First-principles data

At the PET-OMAD-S (machine-learned potential) level, TaTiW2 [Fm-3m] shows a polycrystalline longitudinal elastic wave velocity v_l of 4.120 km/s, a polycrystalline transverse sound velocity of 1.649 km/s and a Debye temperature from elastic constants of 220.5 K.

According to PET-OMat-S (machine-learned potential), Mg6SiO8 [#225] has a polycrystalline longitudinal elastic wave velocity v_l of 9.179 km/s, a polycrystalline transverse sound velocity of 5.606 km/s and a Debye temperature from elastic constants of 858.1 K.

According to PET-MAD-S 1.6 (machine-learned potential), Cs3RbAu4 [#221] has a polycrystalline longitudinal elastic wave velocity v_l of 1.801 km/s, a polycrystalline transverse sound velocity of 1.041 km/s and a Debye temperature from elastic constants of 96.63 K.

According to GGA-PBEsol, Ti2CuB2 [#65] has a polycrystalline longitudinal elastic wave velocity v_l of 8.400 km/s, a polycrystalline transverse sound velocity of 5.153 km/s and a Debye temperature from elastic constants of 771.5 K.

According to GGA-PBEsol, Ir3SnPb2 [#155] has a polycrystalline longitudinal elastic wave velocity v_l of 3.838 km/s, a polycrystalline transverse sound velocity of 1.868 km/s and a Debye temperature from elastic constants of 229.4 K.

According to SG4, CdLa3O [Pm-3m] has a polycrystalline longitudinal elastic wave velocity v_l of 4.059 km/s, a polycrystalline transverse sound velocity of 2.299 km/s and a Debye temperature from elastic constants of 259.9 K.

At the SevenNet-l3i5 (machine-learned potential) level, TiPd7 [#225] shows a polycrystalline longitudinal elastic wave velocity v_l of 5.007 km/s, a polycrystalline transverse sound velocity of 2.334 km/s and a Debye temperature from elastic constants of 314.7 K.

At the PET-OMat-S (machine-learned potential) level, ScNi4Sb [F-43m] shows a polycrystalline longitudinal elastic wave velocity v_l of 4.944 km/s, a polycrystalline transverse sound velocity of 2.332 km/s and a Debye temperature from elastic constants of 326.3 K.

According to MACE-MPA-0 (machine-learned potential), CrCu3Se4 [#215] has a polycrystalline longitudinal elastic wave velocity v_l of 2.941 km/s, a polycrystalline transverse sound velocity of 1.706 km/s and a Debye temperature from elastic constants of 197.6 K.

According to GGA-PBEsol, Mg2ZnCdO4 [#82] has a polycrystalline longitudinal elastic wave velocity v_l of 5.964 km/s, a polycrystalline transverse sound velocity of 2.729 km/s and a Debye temperature from elastic constants of 391.6 K.

When Mg2Ge (Fm-3m) is measured, the Debye temperature is 363 K (300 K). According to LDA, antifluorite Mg2Ge [#225] has a polycrystalline longitudinal elastic wave velocity v_l of 6.016 km/s, a polycrystalline transverse sound velocity of 3.754 km/s and a Debye temperature from elastic constants of 448.6 K.

According to MACE-MPA-0 (machine-learned potential), K2HfRuO6 [#225] has a polycrystalline longitudinal elastic wave velocity v_l of 6.743 km/s, a polycrystalline transverse sound velocity of 3.798 km/s and a Debye temperature from elastic constants of 533.5 K.

According to LDA, KNaLiAsS4 [#82] has a polycrystalline longitudinal elastic wave velocity v_l of 4.346 km/s, a polycrystalline transverse sound velocity of 2.276 km/s and a Debye temperature from elastic constants of 270.4 K.

According to PET-MAD-S 1.6 (machine-learned potential), Si6C3SnGe2 [Fmm2] has a polycrystalline longitudinal elastic wave velocity v_l of 7.034 km/s, a polycrystalline transverse sound velocity of 4.009 km/s and a Debye temperature from elastic constants of 515.8 K.

According to SevenNet-l3i5 (machine-learned potential), KSrP [#216] has a polycrystalline longitudinal elastic wave velocity v_l of 4.072 km/s, a polycrystalline transverse sound velocity of 2.133 km/s and a Debye temperature from elastic constants of 218.1 K.

According to r²SCAN, PtTe2 [#205] has a polycrystalline longitudinal elastic wave velocity v_l of 3.686 km/s, a polycrystalline transverse sound velocity of 1.686 km/s and a Debye temperature from elastic constants of 194.7 K.

According to MACE-MPA-0 (machine-learned potential), Mg6SnO8 [#225] has a polycrystalline longitudinal elastic wave velocity v_l of 7.687 km/s, a polycrystalline transverse sound velocity of 4.516 km/s and a Debye temperature from elastic constants of 672.9 K.

At the HSE level, HfV2Al2In2 [#44] shows a polycrystalline longitudinal elastic wave velocity v_l of 5.294 km/s, a polycrystalline transverse sound velocity of 2.937 km/s and a Debye temperature from elastic constants of 376.8 K.

According to GGA-PBEsol, Nb2TiMo3 [#35] has a polycrystalline longitudinal elastic wave velocity v_l of 5.842 km/s, a polycrystalline transverse sound velocity of 2.871 km/s and a Debye temperature from elastic constants of 380.1 K.

According to GGA-PBEsol, Al3BP4 [#8] has a polycrystalline longitudinal elastic wave velocity v_l of 8.240 km/s, a polycrystalline transverse sound velocity of 4.684 km/s and a Debye temperature from elastic constants of 591.2 K.

According to GGA-PBEsol, BaSrI2Br2 [#31] has a polycrystalline longitudinal elastic wave velocity v_l of 3.050 km/s, a polycrystalline transverse sound velocity of 1.612 km/s and a Debye temperature from elastic constants of 165.7 K.

According to PET-OMAD-S (machine-learned potential), Zr2RuPd [#225] has a polycrystalline longitudinal elastic wave velocity v_l of 4.663 km/s, a polycrystalline transverse sound velocity of 1.790 km/s and a Debye temperature from elastic constants of 232.8 K.

According to GGA-PBEsol, KCaI2Br [#63] has a polycrystalline longitudinal elastic wave velocity v_l of 2.803 km/s, a polycrystalline transverse sound velocity of 1.543 km/s and a Debye temperature from elastic constants of 154.7 K.

At the GGA-PBEsol level, Na2InSbI5Br [#1] shows a polycrystalline longitudinal elastic wave velocity v_l of 2.217 km/s, a polycrystalline transverse sound velocity of 1.050 km/s and a Debye temperature from elastic constants of 104.2 K.

According to MACE-MPA-0 (machine-learned potential), RuPtZnAl [#216] has a polycrystalline longitudinal elastic wave velocity v_l of 5.261 km/s, a polycrystalline transverse sound velocity of 2.757 km/s and a Debye temperature from elastic constants of 381.9 K.

According to GGA-PBEsol, Ge3Si7 [#44] has a polycrystalline longitudinal elastic wave velocity v_l of 7.039 km/s, a polycrystalline transverse sound velocity of 4.202 km/s and a Debye temperature from elastic constants of 503.7 K.

According to PET-OMat-S (machine-learned potential), Cs2CdSnCl6 [#225] has a polycrystalline longitudinal elastic wave velocity v_l of 3.437 km/s, a polycrystalline transverse sound velocity of 1.809 km/s and a Debye temperature from elastic constants of 187.9 K.

At the GGA-PBEsol level, La4O2TeS3 [Cm] shows a polycrystalline longitudinal elastic wave velocity v_l of 4.421 km/s, a polycrystalline transverse sound velocity of 2.175 km/s and a Debye temperature from elastic constants of 255.1 K.

According to PET-OMat-S (machine-learned potential), BeO2 [#205] has a polycrystalline longitudinal elastic wave velocity v_l of 10.37 km/s, a polycrystalline transverse sound velocity of 5.824 km/s and a Debye temperature from elastic constants of 1022 K.

According to GGA-PBEsol, Cd4Te3O [P-43m] has a polycrystalline longitudinal elastic wave velocity v_l of 3.220 km/s, a polycrystalline transverse sound velocity of 1.260 km/s and a Debye temperature from elastic constants of 139.1 K.

At the GGA-PBEsol level, MgZnGeSe2S2 [#5] shows a polycrystalline longitudinal elastic wave velocity v_l of 4.109 km/s, a polycrystalline transverse sound velocity of 2.313 km/s and a Debye temperature from elastic constants of 270.4 K.

According to GGA-PBEsol, Ca3Cd2 [Immm] has a polycrystalline longitudinal elastic wave velocity v_l of 3.494 km/s, a polycrystalline transverse sound velocity of 1.813 km/s and a Debye temperature from elastic constants of 193.4 K.